non-crystalline In-Ga oxide of metal composition In:Ga = 1:1, O atom (bonded to 2 In and 1 Ga; 3.67 Å from the defect) at interstitial H (charge -1; as a hydroxyl; nearest metals Ga at 2.6 Å, In at 2.7 Å, In at 2.9 Å, In at 2.9 Å and Ga at 2.9 Å) | LAK on r2SCAN geometries (remark: such values missed their lab check; a learned potential made the glass; metals trap two of the electrons, and in HSE06 such forms are almost never as stable as charge +1) | C_Q(¹⁷O): 4.95 MHz